DFT results

PBE+D3(BJ) run on Ga2NP in P-4m2 finished: volume = 15.7 Å³/atom